Relaxed structures from a DFT study of interstitial H in amorphous Al-Sn-Zn oxide (Al:Sn:Zn = 1:2:4)

They can include metastable forms and reference structures, such as a clean host or a free molecule. Learned potentials proposed many of the starting structures, and made any amorphous part.

A periodic cell (Al10HO95Sn20Zn40, charge +1), relaxed in r2SCAN:
166
Lattice="12.6538 0 0 0 12.6538 0 0 0 12.6538" pbc="T T T"
Sn 9.178 4.566 0.034
Zn 12.632 12.285 0.048
O 9.358 6.687 0.146
Sn 3.559 6.093 0.241
Sn 3.418 12.117 0.25
Al 12.394 9.321 0.416
O 8.144 11.908 0.482
O 3.281 1.397 0.743
O 6.623 8.953 0.808
Zn 11.593 6.385 0.878
O 1.374 3.503 0.956
Zn 6.241 1.179 1.069
O 10.939 4.559 1.065
O 3.667 8.002 1.142
Sn 9.387 0.704 1.205
O 5.253 12.199 1.173
O 5.415 2.93 1.341
O 5.326 5.949 1.267
Sn 12.153 2.891 1.373
O 2.7 10.681 1.406
O 12.483 10.782 1.438
O 2.019 5.964 1.472
Sn 8.533 7.936 1.504
O 9.42 9.698 1.452
Zn 6.604 10.87 1.499
O 0.117 0.903 1.58
O 12.233 8.026 1.561
Al 6.168 4.453 1.787
O 8.002 4.458 1.763
O 10.436 2.129 2.191
Sn 5.329 7.908 2.227
O 7.835 1.275 2.443
Zn 3.675 2.278 2.444
Al 1.589 4.553 2.532
O 7.138 7.41 2.844
O 10.25 12.18 2.816
Zn 8.952 3.089 2.879
O 9.688 6.963 2.87
Zn 2.284 7.251 2.94
Sn 12.528 12.139 2.986
O 0.136 3.626 3.138
O 5.074 9.779 3.057
O 3.115 3.954 3.22
Zn 12.458 9.032 3.181
Zn 9.31 10.444 3.254
Sn 3.133 10.507 3.321
O 7.307 11.146 3.405
Zn 7.927 5.687 3.536
O 6.068 4.691 3.554
O 1.839 12.018 3.624
H 10.083 0.047 3.667
O 1.824 9.011 3.712
O 4.141 7.224 3.794
O 1.25 5.811 3.904
Zn 4.324 5.327 4.177
Sn 7.569 0.328 4.299
O 11.95 10.659 4.287
O 3.371 1.529 4.354
O 8.51 3.873 4.535
O 12.08 7.811 4.619
Al 5.943 10.44 4.631
O 12.501 0.643 4.654
O 6.205 1.675 4.675
Zn 12.507 2.645 4.667
Sn 10.045 7.452 4.803
O 9.302 9.334 4.763
O 4.205 11.175 4.934
O 9.389 0.523 5.037
Zn 6.553 3.54 5.039
Al 12.644 6.149 5.038
O 10.959 5.565 5.077
Zn 2.795 3.294 5.175
O 8.27 6.482 5.292
Sn 1.898 0.578 5.364
Zn 4.844 0.64 5.527
O 6.191 8.911 5.487
Zn 1.231 8.55 5.599
Zn 4.285 7.933 5.721
O 6.566 11.862 5.7
O 11.068 2.916 5.816
O 3.668 4.733 5.887
O 1.281 2.4 6.103
Sn 9.678 4.348 6.075
Al 6.964 7.391 6.05
Sn 12.126 11.225 6.243
Al 10.18 1.476 6.295
O 5.48 6.537 6.358
O 1.406 11.672 6.45
O 2.899 8.924 6.574
O 0.544 6.575 6.665
Zn 9.126 9.662 6.652
O 10.12 7.791 6.842
O 6.3 3.768 6.89
O 0.121 9.448 6.941
Zn 3.392 10.923 6.866
O 3.545 0.535 6.952
O 9.005 2.525 7.117
O 11.465 0.605 7.233
O 10.444 10.975 7.317
Sn 4.814 4.972 7.531
O 7.624 7.689 7.638
Zn 11.846 7.861 7.695
Zn 6.718 11.815 7.657
O 9.579 5.243 7.801
Zn 0.11 2.195 7.854
O 5.101 10.579 7.882
Zn 7.188 2.454 7.959
O 7.878 10.296 7.966
Zn 1.528 6.009 8.16
Zn 6.361 9.019 8.233
Zn 1.716 9.148 8.215
Al 9.147 6.949 8.267
O 3.393 6.169 8.427
O 3.836 3.362 8.455
O 6.763 0.745 8.74
O 1.349 1.038 8.827
Sn 3.261 1.507 8.821
O 11.823 3.543 8.857
Sn 10.688 12.246 8.949
Zn 9.793 3.419 8.965
O 2.55 10.662 9.03
O 0.542 7.972 9.212
O 5.743 5.527 9.341
O 10.236 8.183 9.324
Zn 8.89 9.667 9.45
O 7.819 3.488 9.499
O 10.117 1.366 9.567
O 12.264 11.243 9.631
O 4.306 0.111 9.849
O 8.427 6.405 9.846
Sn 4.414 10.641 9.789
O 1.297 5.09 9.908
Zn 4.45 6.964 9.857
Zn 1.356 12.023 9.871
O 5.343 8.735 9.964
Zn 3.059 4.268 10.089
Al 7.289 5.115 10.055
Zn 12.103 9.351 10.193
O 9.448 11.343 10.22
Al 6.052 0.286 10.283
O 6.255 11.222 10.6
O 2.988 2.346 10.743
Sn 12.198 4.374 10.66
O 10.187 4.166 10.947
Zn 1.104 7.1 10.952
Zn 9.536 7.469 11.033
Zn 7.545 2.642 11.206
Zn 10.574 1.798 11.319
O 3.08 7.223 11.294
O 8.401 9.17 11.371
Zn 6.476 9.424 11.505
O 6.097 1.467 11.612
O 12.187 6.149 11.644
O 3.846 10.551 11.704
O 4.024 4.567 11.762
O 7.364 4.611 11.798
O 1.642 12.528 11.796
O 12.3 2.597 11.859
O 0.97 9.003 11.869
O 11.093 9.537 11.893
Zn 4.453 2.692 12.134
Zn 1.718 2.071 12.199
Sn 9.501 10.726 12.163
O 9.004 2.277 12.522
Zn 2.784 9.117 12.47
O 10.678 12.537 12.478

A periodic cell (Al10HO95Sn20Zn40, charge +1), relaxed in HSE06:
166
Lattice="12.6538 0 0 0 12.6538 0 0 0 12.6538" pbc="T T T"
Sn 9.177 4.567 0.03
O 9.335 6.686 0.137
Zn 12.634 12.284 0.08
Sn 3.559 6.088 0.25
Sn 3.42 12.116 0.265
Al 12.385 9.326 0.455
O 8.172 11.9 0.481
O 3.295 1.389 0.742
O 6.62 8.956 0.801
Zn 11.604 6.378 0.87
O 1.365 3.488 0.973
Zn 6.237 1.184 1.061
O 10.928 4.553 1.057
O 3.677 7.993 1.133
Sn 9.396 0.699 1.207
O 5.259 12.198 1.15
O 5.414 2.933 1.338
O 5.316 5.943 1.266
Sn 12.147 2.895 1.377
O 9.404 9.682 1.44
O 2.723 10.691 1.426
O 2.032 5.954 1.48
Sn 8.532 7.927 1.5
O 12.496 10.779 1.481
Zn 6.609 10.873 1.487
O 0.104 0.906 1.601
O 12.219 8.025 1.577
O 7.998 4.452 1.749
Al 6.167 4.453 1.784
O 10.431 2.131 2.175
Sn 5.326 7.913 2.217
O 7.844 1.255 2.44
Zn 3.663 2.288 2.439
Al 1.576 4.553 2.538
O 7.126 7.399 2.806
O 10.251 12.182 2.822
Zn 8.937 3.084 2.868
O 9.664 6.964 2.875
Zn 2.289 7.236 2.956
Sn 12.535 12.149 3.007
O 0.112 3.644 3.132
O 5.057 9.767 3.063
O 3.097 3.954 3.229
Zn 12.471 9.043 3.203
Zn 9.298 10.444 3.237
Sn 3.123 10.495 3.337
O 7.296 11.149 3.399
O 6.072 4.679 3.55
Zn 7.919 5.689 3.533
O 1.834 11.998 3.648
H 10.08 0.042 3.668
O 1.83 9.001 3.73
O 4.15 7.217 3.78
O 1.231 5.814 3.909
Zn 4.333 5.32 4.174
Sn 7.566 0.317 4.294
O 11.953 10.687 4.314
O 3.349 1.52 4.35
O 8.52 3.875 4.535
O 12.523 0.668 4.641
O 12.052 7.812 4.612
Al 5.939 10.438 4.622
O 6.211 1.659 4.664
Zn 12.505 2.657 4.662
O 9.309 9.335 4.749
Sn 10.029 7.451 4.801
O 4.205 11.175 4.924
O 9.372 0.521 5.038
Zn 6.565 3.525 5.04
Al 12.622 6.163 5.037
O 10.948 5.566 5.084
Zn 2.792 3.295 5.177
O 8.253 6.499 5.279
Sn 1.887 0.585 5.37
Zn 4.828 0.625 5.492
O 6.184 8.912 5.478
Zn 1.222 8.5 5.632
Zn 4.293 7.941 5.707
O 6.564 11.857 5.687
O 11.065 2.907 5.816
O 3.687 4.723 5.885
Al 6.952 7.393 6.048
O 1.279 2.405 6.097
Sn 9.687 4.335 6.066
Al 10.176 1.469 6.29
Sn 12.134 11.211 6.259
O 5.473 6.541 6.365
O 1.39 11.695 6.461
O 2.904 8.932 6.569
Zn 9.132 9.659 6.639
O 0.549 6.604 6.651
O 10.106 7.788 6.823
O 3.537 0.548 6.939
O 6.284 3.759 6.889
Zn 3.401 10.932 6.864
O 0.124 9.448 6.952
O 9.01 2.521 7.11
O 11.456 0.589 7.22
O 10.471 10.96 7.343
Sn 4.815 4.971 7.528
O 7.606 7.688 7.631
Zn 6.726 11.804 7.651
O 9.558 5.234 7.774
Zn 11.796 7.922 7.774
Zn 0.104 2.197 7.851
O 5.1 10.586 7.894
Zn 7.195 2.454 7.956
O 7.892 10.29 7.966
Zn 1.533 5.985 8.126
Al 9.12 6.933 8.245
Zn 6.366 9.03 8.242
Zn 1.73 9.158 8.204
O 3.829 3.364 8.445
O 3.394 6.158 8.423
O 6.762 0.739 8.732
O 1.368 1.068 8.821
Sn 3.271 1.52 8.804
O 11.817 3.543 8.868
Sn 10.708 12.244 8.95
Zn 9.79 3.426 8.964
O 2.556 10.666 9.048
O 0.552 8.019 9.245
O 5.726 5.503 9.347
O 10.199 8.123 9.286
Zn 8.947 9.663 9.429
O 7.82 3.474 9.501
O 10.151 1.352 9.567
O 12.296 11.299 9.65
O 4.303 0.123 9.819
O 8.392 6.384 9.823
Sn 4.414 10.652 9.791
O 1.277 5.079 9.882
Zn 4.448 6.962 9.855
Zn 1.392 12.071 9.879
Al 7.275 5.091 10.05
O 5.33 8.747 9.965
Zn 3.049 4.266 10.085
O 9.484 11.336 10.218
Al 6.042 0.293 10.268
Zn 12.295 9.451 10.307
O 6.236 11.233 10.601
O 2.99 2.345 10.733
Sn 12.193 4.363 10.662
Zn 1.115 7.064 10.93
O 10.188 4.179 10.954
Zn 9.484 7.452 11.006
Zn 7.56 2.631 11.21
Zn 10.581 1.788 11.326
O 3.077 7.21 11.307
O 8.415 9.183 11.358
Zn 6.489 9.426 11.491
O 6.095 1.47 11.594
O 12.224 6.112 11.659
O 3.822 10.577 11.695
O 3.995 4.569 11.772
O 7.373 4.599 11.793
O 1.646 12.534 11.823
O 12.3 2.613 11.864
O 0.967 9.018 11.909
O 11.118 9.581 11.911
Zn 4.456 2.696 12.122
Zn 1.729 2.069 12.204
Sn 9.508 10.727 12.155
O 9.013 2.267 12.523
Zn 2.8 9.118 12.467
O 10.682 12.537 12.49

A periodic cell (Al10HO95Sn20Zn40, charge -1), relaxed in r2SCAN:
166
Lattice="12.6538 0 0 0 12.6538 0 0 0 12.6538" pbc="T T T"
Sn 9.316 4.68 0.049
O 9.396 6.744 0.103
Sn 3.515 12.145 0.221
Sn 3.493 6.093 0.303
Al 12.244 9.278 0.362
O 8.105 12.034 0.519
O 3.369 1.428 0.747
O 6.14 9.16 0.678
Zn 12.236 6.232 0.843
Zn 6.377 1.161 1.05
O 1.467 3.452 1.007
O 11.151 4.578 0.979
O 5.298 12.243 1.186
Sn 9.485 0.715 1.327
O 5.545 2.923 1.304
O 5.336 5.943 1.254
O 3.609 7.905 1.294
O 9.177 9.711 1.253
O 12.452 10.739 1.326
O 0.105 0.858 1.442
Sn 12.233 2.856 1.364
O 2.796 10.703 1.359
Zn 6.654 10.868 1.425
O 1.783 5.995 1.466
O 11.657 8.017 1.508
O 8.118 4.441 1.734
Al 6.297 4.467 1.681
Sn 9.351 7.81 1.826
Sn 5.484 7.925 2.151
O 10.523 2.199 2.272
Zn 3.755 2.273 2.433
O 7.891 1.349 2.471
Al 1.64 4.516 2.568
O 7.406 7.488 2.554
O 10.294 12.124 2.705
Zn 9.062 3.204 2.926
Sn 12.384 12.122 2.896
O 9.832 6.296 3.041
Zn 2.42 7.218 3.004
O 3.235 3.985 3.133
O 5.053 9.732 3.124
Zn 9.252 10.582 3.096
O 0.171 3.648 3.155
Zn 12.061 9.003 3.201
Sn 3.102 10.511 3.285
O 7.321 11.14 3.401
O 6.202 4.688 3.486
Zn 7.901 5.759 3.51
O 1.784 12.01 3.531
O 1.842 8.978 3.577
O 9.883 8.869 3.656
O 4.322 7.191 3.8
O 1.453 5.719 4.025
Zn 4.441 5.287 4.089
Sn 7.552 0.376 4.253
O 3.261 1.536 4.311
O 12.131 10.62 4.262
O 12.469 0.717 4.509
O 6.131 1.721 4.59
Zn 12.374 2.655 4.633
O 12.211 7.621 4.577
Al 5.892 10.465 4.599
O 8.599 3.825 4.656
Sn 10.172 7.228 4.842
O 4.121 11.198 4.905
Zn 6.625 3.534 5.026
Al 0.15 6.035 5.132
Zn 2.806 3.294 5.168
O 8.263 6.606 5.244
Sn 1.737 0.54 5.264
O 9.183 0.483 5.258
O 11.117 5.395 5.288
Zn 4.739 0.659 5.408
Zn 1.228 8.766 5.383
O 6.243 9.001 5.556
O 6.413 11.945 5.582
Zn 4.299 7.92 5.708
O 3.832 4.674 5.811
H 10.193 10.585 5.946
O 1.267 2.431 6.055
O 11.153 2.711 6.054
Al 7.03 7.478 6.085
Sn 9.773 4.194 6.212
Sn 11.927 11.028 6.309
Al 10.092 1.326 6.438
O 5.559 6.625 6.446
O 1.212 11.681 6.437
O 2.897 8.966 6.48
O 0.545 6.37 6.802
O 10.196 7.833 6.777
O 0.127 9.28 6.843
Zn 3.302 10.999 6.825
O 3.478 0.527 6.904
O 6.391 3.849 6.886
O 11.187 0.176 7.248
O 9.039 2.503 7.272
Zn 9.506 9.609 7.296
Sn 4.864 5.001 7.51
Zn 6.623 11.973 7.471
O 7.743 7.855 7.643
Zn 11.932 7.623 7.734
Zn 0.191 2.442 7.785
O 9.465 5.248 7.816
O 7.913 10.535 7.828
O 5.079 10.66 7.819
Zn 7.201 2.546 8.008
Zn 6.366 9.16 8.007
Zn 1.719 9.118 8.114
Zn 1.648 5.825 8.169
O 3.469 6.299 8.284
O 3.835 3.39 8.39
Al 9.111 6.912 8.37
O 11.005 10.471 8.377
O 6.709 0.813 8.658
Sn 3.227 1.535 8.745
O 1.292 1.13 8.778
O 11.828 3.72 8.767
O 2.51 10.704 8.943
Zn 9.808 3.461 9.095
O 10.377 7.812 9.307
O 0.564 8.119 9.27
Sn 10.838 12.288 9.253
O 5.656 5.422 9.438
O 10.385 1.509 9.596
O 7.818 3.488 9.602
Zn 7.944 10.584 9.694
Sn 4.38 10.656 9.722
O 4.275 0.119 9.768
O 1.439 4.896 9.817
Zn 4.453 6.978 9.82
O 5.346 8.768 9.819
O 8.242 6.462 9.891
Zn 11.675 9.301 9.89
Zn 1.431 12.097 9.878
Zn 3.203 4.213 10.147
Al 5.999 0.378 10.196
Al 7.231 5.093 10.161
O 9.284 11.724 10.385
O 12.311 11.695 10.442
O 6.261 11.299 10.468
Sn 12.3 4.362 10.623
O 3.079 2.31 10.71
O 10.268 4.302 10.931
Zn 1.198 7.286 10.917
Zn 9.338 7.648 11.02
O 8.258 9.348 11.191
Zn 7.637 2.648 11.35
O 3.181 7.215 11.309
Zn 10.654 1.74 11.435
Zn 6.317 9.169 11.491
O 6.12 1.49 11.555
O 12.508 6.081 11.614
O 3.855 10.539 11.639
O 12.409 2.622 11.812
O 11.012 9.527 11.753
O 1.817 12.589 11.803
O 3.965 4.527 11.896
O 7.404 4.617 11.896
Zn 1.782 2.028 12.191
Zn 4.506 2.668 12.182
O 1.022 8.778 12.214
Sn 9.442 10.786 12.184
Zn 12.645 12.182 12.492
O 10.65 12.578 12.507
O 9.131 2.335 12.58
Zn 2.832 9.169 12.645

A periodic cell (Al10HO95Sn20Zn40, charge -1), relaxed in HSE06:
166
Lattice="12.6538 0 0 0 12.6538 0 0 0 12.6538" pbc="T T T"
Sn 9.267 4.622 0.03
O 9.494 6.718 0.125
Sn 3.523 12.152 0.23
Sn 3.568 6.099 0.28
Al 12.253 9.306 0.369
O 8.13 12.029 0.523
O 3.384 1.426 0.747
Zn 11.792 6.302 0.704
O 6.192 9.169 0.698
O 1.454 3.443 1.01
O 11.065 4.524 0.978
Zn 6.375 1.18 1.057
O 3.68 7.935 1.235
O 5.306 12.256 1.171
Sn 9.489 0.709 1.335
O 5.537 2.93 1.316
O 5.372 5.95 1.255
O 9.182 9.718 1.256
O 12.47 10.759 1.33
Sn 12.231 2.862 1.369
O 2.822 10.72 1.374
Zn 6.661 10.89 1.433
O 0.102 0.868 1.457
O 1.998 5.948 1.496
O 11.613 8.07 1.503
O 8.094 4.437 1.726
Al 6.281 4.465 1.712
Sn 9.304 7.836 1.841
Sn 5.49 7.943 2.147
O 10.517 2.194 2.253
Zn 3.737 2.258 2.443
O 7.9 1.329 2.481
O 7.399 7.483 2.543
Al 1.652 4.522 2.558
O 10.312 12.128 2.702
Zn 9.056 3.2 2.914
Sn 12.396 12.125 2.897
O 9.826 6.327 3.03
Zn 2.442 7.214 2.972
O 0.159 3.668 3.142
O 5.06 9.737 3.129
Zn 9.257 10.598 3.102
O 3.205 3.939 3.192
Zn 12.016 9.01 3.217
Sn 3.109 10.507 3.292
O 7.327 11.151 3.413
O 6.191 4.689 3.504
Zn 7.898 5.755 3.511
O 1.784 11.987 3.547
O 1.88 8.969 3.583
O 9.856 8.873 3.669
O 4.339 7.193 3.779
O 1.433 5.733 4.01
Zn 4.419 5.287 4.096
Sn 7.554 0.37 4.264
O 3.263 1.496 4.325
O 12.129 10.633 4.264
O 12.49 0.719 4.495
O 6.147 1.705 4.603
Zn 12.394 2.652 4.62
O 8.605 3.843 4.647
O 12.19 7.633 4.583
Al 5.894 10.464 4.604
Sn 10.16 7.232 4.841
O 4.126 11.184 4.905
Zn 6.63 3.525 5.03
Al 0.137 6.045 5.114
Zn 2.805 3.279 5.164
O 8.255 6.628 5.23
Sn 1.738 0.529 5.264
O 9.177 0.478 5.267
O 11.102 5.409 5.275
Zn 4.741 0.641 5.41
Zn 1.238 8.771 5.381
O 6.239 8.998 5.554
O 6.416 11.938 5.587
Zn 4.309 7.936 5.687
O 3.838 4.656 5.82
O 1.269 2.412 6.05
O 11.144 2.714 6.021
H 10.215 10.611 5.961
Al 7.02 7.475 6.087
Sn 9.78 4.191 6.195
Sn 11.933 11.034 6.311
Al 10.099 1.329 6.429
O 5.549 6.627 6.448
O 1.198 11.693 6.439
O 2.897 8.966 6.488
O 0.535 6.354 6.788
O 10.191 7.832 6.77
O 0.13 9.29 6.838
Zn 3.319 10.994 6.833
O 3.483 0.52 6.916
O 6.379 3.838 6.887
O 11.188 0.184 7.253
O 9.047 2.51 7.252
Zn 9.528 9.599 7.35
Sn 4.865 4.994 7.506
Zn 6.631 11.941 7.479
O 7.734 7.829 7.643
Zn 11.94 7.623 7.708
Zn 0.208 2.424 7.789
O 9.48 5.247 7.79
O 5.083 10.646 7.841
O 7.915 10.503 7.86
Zn 7.209 2.535 7.995
Zn 6.37 9.138 8.04
Zn 1.707 9.128 8.123
Zn 1.64 5.81 8.162
O 3.464 6.258 8.296
O 3.849 3.377 8.396
Al 9.116 6.904 8.354
O 11.03 10.492 8.387
O 6.708 0.801 8.654
Sn 3.239 1.536 8.744
O 1.319 1.129 8.777
O 11.834 3.69 8.778
O 2.519 10.695 8.964
Zn 9.814 3.451 9.081
O 10.35 7.838 9.296
O 0.555 8.106 9.273
Sn 10.849 12.299 9.257
O 5.681 5.442 9.401
O 10.35 1.496 9.607
O 7.82 3.485 9.582
Zn 7.946 10.615 9.725
Sn 4.381 10.659 9.73
O 4.273 0.119 9.758
O 1.412 4.889 9.822
Zn 4.453 6.974 9.811
O 5.341 8.778 9.841
O 8.263 6.446 9.882
Zn 11.665 9.284 9.887
Zn 1.448 12.108 9.894
Zn 3.181 4.209 10.145
Al 7.238 5.087 10.129
Al 5.987 0.381 10.188
O 9.318 11.711 10.395
O 12.318 11.761 10.448
O 6.254 11.308 10.473
Sn 12.29 4.342 10.624
O 3.072 2.308 10.707
O 10.262 4.283 10.932
Zn 1.186 7.273 10.945
Zn 9.312 7.641 11.017
O 8.269 9.354 11.212
Zn 7.626 2.635 11.313
O 3.175 7.189 11.295
Zn 10.641 1.746 11.441
O 6.112 1.49 11.543
Zn 6.319 9.2 11.508
O 12.482 6.056 11.612
O 3.863 10.562 11.643
O 12.394 2.632 11.822
O 11.032 9.56 11.755
O 1.833 12.589 11.823
O 4.021 4.542 11.856
O 7.402 4.618 11.861
Zn 1.788 2.027 12.201
Zn 4.508 2.68 12.175
O 1.021 8.785 12.221
Sn 9.458 10.791 12.192
Zn 12.646 12.205 12.5
O 10.645 12.59 12.518
O 9.098 2.332 12.579
Zn 2.829 9.186 12.648

A periodic cell (Al10O95Sn20Zn40), relaxed in r2SCAN:
165
Lattice="12.6538 0 0 0 12.6538 0 0 0 12.6538" pbc="T T T"
Sn 9.315 4.693 0.032
Zn 2.818 9.157 0.01
O 9.398 6.755 0.093
Zn 0.039 12.18 0.138
Sn 3.482 12.133 0.225
Sn 3.49 6.093 0.313
Al 12.259 9.244 0.451
O 8.147 12.018 0.457
O 3.308 1.409 0.7
O 6.108 9.181 0.721
Zn 12.223 6.215 0.84
O 1.447 3.45 1.001
O 11.13 4.57 0.984
Zn 6.351 1.189 1.075
O 5.286 12.26 1.166
Sn 9.487 0.702 1.284
O 5.49 2.933 1.313
O 5.328 5.949 1.256
O 3.589 7.907 1.323
O 9.185 9.702 1.266
Sn 12.216 2.86 1.381
O 1.767 5.999 1.446
O 2.756 10.716 1.39
Zn 6.655 10.899 1.415
O 12.442 10.648 1.539
O 0.118 0.861 1.605
O 11.662 7.972 1.554
O 8.1 4.42 1.708
Al 6.278 4.468 1.689
Sn 9.355 7.803 1.831
Sn 5.473 7.93 2.18
O 10.51 2.181 2.252
Zn 3.73 2.289 2.388
O 7.896 1.312 2.463
Al 1.626 4.534 2.559
O 7.401 7.483 2.562
O 10.268 12.134 2.699
Zn 9.05 3.191 2.904
O 9.823 6.293 3.047
Zn 2.39 7.254 3.001
Sn 12.321 12.145 3.043
O 3.212 3.991 3.135
Zn 9.236 10.573 3.089
O 0.166 3.661 3.155
Zn 12.101 9.059 3.238
O 5.023 9.732 3.151
Sn 3.076 10.506 3.318
O 7.317 11.139 3.393
O 6.186 4.694 3.486
Zn 7.899 5.752 3.512
O 1.778 9.002 3.639
O 1.73 11.981 3.603
O 9.886 8.877 3.664
O 4.299 7.196 3.815
O 1.437 5.75 3.997
Zn 4.425 5.294 4.085
Sn 7.622 0.352 4.279
O 3.344 1.54 4.274
O 11.914 10.678 4.425
O 8.583 3.866 4.615
O 12.215 7.686 4.617
Al 5.887 10.466 4.607
O 12.492 0.686 4.669
O 6.237 1.719 4.65
Zn 12.485 2.66 4.655
Sn 10.168 7.247 4.834
O 4.115 11.208 4.924
Zn 6.625 3.559 5.032
Al 0.149 6.07 5.112
Zn 2.845 3.301 5.16
O 9.267 0.387 5.298
Sn 1.865 0.573 5.282
O 11.129 5.452 5.29
O 8.266 6.599 5.26
Zn 4.822 0.694 5.441
Zn 1.206 8.687 5.493
O 6.238 8.995 5.561
O 6.44 11.93 5.592
Zn 4.287 7.908 5.712
O 3.869 4.672 5.822
O 11.104 2.806 5.884
O 1.319 2.427 6.067
Al 7.023 7.474 6.089
Sn 9.749 4.248 6.17
Sn 12.114 11.233 6.339
Al 10.165 1.396 6.36
O 5.548 6.65 6.499
O 2.878 8.915 6.525
O 1.402 11.704 6.46
O 0.62 6.485 6.75
O 10.212 7.791 6.784
Zn 3.319 10.943 6.82
O 3.534 0.609 6.898
O 6.437 3.874 6.897
O 0.124 9.42 6.944
O 9.067 2.511 7.226
O 11.494 0.533 7.254
Sn 4.889 4.991 7.535
O 10.459 10.937 7.451
Zn 6.586 11.944 7.492
Zn 9.338 9.397 7.569
Zn 11.957 7.717 7.656
O 7.752 7.82 7.655
Zn 0.109 2.205 7.804
O 9.554 5.247 7.83
O 5.022 10.652 7.839
O 7.757 10.453 7.924
Zn 7.221 2.514 7.981
Zn 6.286 9.095 8.04
Zn 1.62 5.848 8.167
Zn 1.72 9.104 8.191
O 3.9 3.373 8.438
O 3.462 6.219 8.361
Al 9.152 6.9 8.36
O 6.691 0.801 8.669
O 1.315 1.044 8.836
Sn 3.221 1.535 8.759
O 11.835 3.572 8.793
O 2.502 10.646 9.021
Sn 10.722 12.254 9.01
Zn 9.822 3.406 9.063
O 10.217 8.172 9.248
O 0.526 8.023 9.265
O 5.732 5.477 9.424
O 10.248 1.402 9.599
O 7.842 3.469 9.571
O 12.254 11.196 9.671
O 4.242 0.125 9.808
O 1.403 4.91 9.811
Zn 7.845 10.586 9.778
Sn 4.362 10.665 9.753
O 8.371 6.415 9.896
Zn 4.46 6.955 9.857
O 5.328 8.767 9.856
Zn 1.337 12.011 9.891
Zn 11.789 9.282 10.005
Zn 3.175 4.232 10.126
Al 7.289 5.081 10.133
Al 5.965 0.404 10.213
O 9.417 11.497 10.295
O 6.215 11.332 10.536
Sn 12.289 4.317 10.615
O 3.034 2.323 10.715
O 10.269 4.244 10.929
Zn 1.193 7.228 10.945
Zn 9.277 7.707 11.03
Zn 7.663 2.631 11.32
O 3.17 7.23 11.33
O 8.198 9.348 11.274
Zn 10.675 1.67 11.397
Zn 6.255 9.154 11.544
O 6.106 1.526 11.561
O 12.459 6.056 11.602
O 3.829 10.538 11.671
O 12.393 2.57 11.832
O 11.061 9.526 11.832
O 1.659 12.494 11.813
O 3.958 4.544 11.873
O 7.428 4.603 11.864
Zn 1.745 2.044 12.161
Zn 4.49 2.681 12.15
O 1.005 8.782 12.216
Sn 9.475 10.744 12.184
O 9.145 2.26 12.545
O 10.754 12.505 12.482
